RPBE run on a single Cr adatom at a B step (with a triangular microfacet) of Rh(111) finished: energy at the step's foot relative to the terrace = -0.631 eV